DFT results

| Formula | Symmetry | System | Functional | Remark | Result |
|---|---|---|---|---|---|
| alpha-aluminum oxide | #167 | Cl replacing O neighboring interstitial H (Cl_{O}–Hᵢ), charge 0, atom: Cl with 4 Al at 2.14 to 2.38 Å and 7 O at 2.64 to 2.76 Å, part of the defect | PBEsol ΔSCF on r2SCAN geometries | such values missed their lab check, which had only other elements | Cl 2p core-level binding energy shift relative to substitutional Cl on the O site in charge state +1 -0.54 eV |
| Ru | P63/mmc | free-standing 2.35 nm thick (10-10) film, 20 atomic layers, both faces Ru-terminated and cut 0.78 Å above the next layer, 300 K, current along [0001] | PBEsol on rescaled r2SCAN geometries | not checked against measurements; functionals differ widely on its moments | G_ball/W (ΔEF = -0.2 eV) 36.5 G₀/nm; G_ball/W (ΔEF = -0.1 eV) 35.4 G₀/nm; G_ball/W (ΔEF = +0.1 eV) 33.8 G₀/nm; G_ball/W (ΔEF = +0.2 eV) 35.2 G₀/nm |
| OH-terminated α-cristobalite SiO₂(101) with 4.9 single Si-OH groups per nm² | - | band of the Si-O stretch of OH bonded to Si (mixed with the motion of the slab's own bonds; bend of OH bonded to Si; one mode per cell) at the reacting site before the step O-HfCl3* + NH3 → O-HfCl2(NH2)* + HCl (earlier: HfCl4 binds at O-H and loses Cl as HCl), 1.6 nm² cell | PBEsol | - | mean length of the bonds involved in the stretch 1.628 Å |
| gaseous Zr(C14H25N2)2(NEt2)2 (C14H25N2 has SMILES CC(=NC1CCCCC1)[N-]C1CCCCC1) | - | from the crystal with space group P21/c, 4 formula units per primitive cell | rev-vdW-DF2 | - | net dipole moment 1.62 D; ⟨Zr–N⟩ 2.236 Å |
| gaseous SiH2(NMe2) | - | name: (dimethylamido)dihydridosilicon | binary-encounter-Bethe (BEB) theory on Hartree-Fock orbitals with an ωB97M-V threshold | not checked against measurements | total electron ionization cross section at 50 eV 11.3 Å²; total electron ionization cross section at 70 eV 11.8 Å²; total electron ionization cross section at 100 eV 11.3 Å²; total electron ionization cross section at 200 eV 8.78 Å²; total electron ionization cross section at 500 eV 5.06 Å²; total electron ionization cross section at 1000 eV 3.04 Å² |
| Al-substituted rutile TiO₂ (8-f.u. supercell, 2 Al_Ti, 1 oxygen vacancy) | - | lowest arrangement found, (110) film strained 50% of the way to the lattice of IrO2, space group Cm | HSE06 on r2SCAN+rVV10 geometries | not checked against measurements | theoretical VBM–CBM gap 3.83 eV |
| MgO | Fm-3m | Zr on Mg's site, charge +2 | r2SCAN | such values missed their lab check | mean initial-state O 1s binding energy shift of 6 atoms at 2.1 Å from the defect centre, relative to the pristine crystal 1.83 eV |
| Al(acac)(CH₃)₂* on Rh(111) | - | acac: acetylacetonate | detailed balance with unit sticking on optB88-vdW//rev-vdW-DF2 | the same calculation in rev-vdW-DF2 missed its lab check on binding energies; a bond is so stretched that an adsorbate may be little more than its pieces; some starts fell apart, so it may be short-lived | lg(k_des/s⁻¹) at T = 200 °C -1.3; lg(k_des/s⁻¹) at T = 300 °C 2.6; lg(k_des/s⁻¹) at T = 400 °C 5.2 |
| CsCl-type NiAl(110) / one sheet of 2H-MoS2 / CsCl-type NiAl(110) junction | - | listed from the bottom up, matched at 9:12:9 surface cells, strained by up to 1.7%, each crystal's close-packed rows turned from the last one's by 14° then 14°, taking the sheet's zigzag rows | vdW-DF-cx | the same calculation in r2SCAN missed its lab check; an idealized interface | work of adhesion (between the 2H-MoS2 and the upper NiAl) 0.79 J/m² |
| a-InGaZnO₄ | - | O atom (bonded to 2 In, 1 Ga and 1 Zn; 3.67 Å from the defect) at interstitial H (charge +1; as a hydroxyl; nearest metals Zn at 2.3 Å, In at 2.5 Å, Zn at 2.6 Å, Ga at 2.6 Å and Zn at 2.8 Å) | HSE06 on r2SCAN geometries | such values missed their lab check; a learned potential made the glass | ¹⁷O NMR quadrupolar coupling parameter C_Q 3.46 MHz |
| interstitial C at the coincidence interface of tetragonal MoSi2(110) with two sheets of graphene | - | one solute atom per 0.71 nm², matched at 4:13 surface cells, rotated by 13.9°, graphene strained by 2.1% and 1.8% | RPBE+D4 | the same calculation in r2SCAN missed its lab check; an idealized interface, with no sites tried inside the graphene | Rice-Wang work-of-separation change ΔW_sep per segregated atom ending up on the exposed graphene (positive if strengthening) 5.65 eV |
| (OH + H)/Si(100)-(2×1) with one pair on every dimer and all pairs oriented alike along the row | - | loss peak (mostly the O-H stretch of OH bonded to Si) in the infrared difference spectrum (after less before, reacting groups only, field normal to the surface, 20 cm-1 line width) of the step O-H* + MoO2Cl2 → O-MoO2Cl* + HCl, 1.2 nm² cell | r2SCAN+rVV10 | the product may have lower forms | wave number (harmonic) 3789 cm-1 |
| amorphous In-Ga-Zn oxide (In:Ga:Zn = 1:3:2) | - | Zn atom (bonded to 4 O and 1 H; to 4 O without the defect; 1.91 Å from the defect) at interstitial H (charge -1; as H on metal; nearest metals In at 1.7 Å, Zn at 1.9 Å, Ga at 2.3 Å, Ga at 2.9 Å and In at 3.3 Å) | r2SCAN | such values missed their lab check; a learned potential made the glass; usually not the lowest form at this charge | ⁶⁷Zn quadrupolar coupling constant C_Q -22.3 MHz; ηQ 0.78 |
| the gas-phase dissociative ionization e⁻ + FeI(CO)2 → FeI(CO) + CO⁺ + 2 e⁻ | - | - | PBE0-D3(BJ)//ωB97X-D3(BJ) | not checked against measurements | thermochemical onset at 0 K 14.82 eV |
| gas-phase reaction HCl + Si(CH3)(OSiH3)3 → CH4 + SiCl(OSiH3)3 | - | second reactant: a molecular model of a methyl; surface modeled: a low-k organosilicate | transition-state theory with Eckart tunneling on PBE0-D3(BJ)//ωB97X-D3(BJ) | not checked against measurements | log10 rate constant (cm3 molecule-1 s-1, 100 °C, high-P limit) -35.0; log10 rate constant (cm3 molecule-1 s-1, 200 °C, high-P limit) -30.5; log10 rate constant (cm3 molecule-1 s-1, 300 °C, high-P limit) -27.5; log10 rate constant (cm3 molecule-1 s-1, 400 °C, high-P limit) -25.4 |
| amorphous In-Ga-Zn oxide (In:Ga:Zn = 2:2:1) | - | O atom (bonded to 3 In and 1 Zn at 2.09 to 2.15 Å), defect-free, quenched sample 2 | LAK on r2SCAN geometries | such values missed their lab check; a learned potential made the glass | ¹⁷O NMR quadrupolar coupling parameter C_Q -1.75 MHz |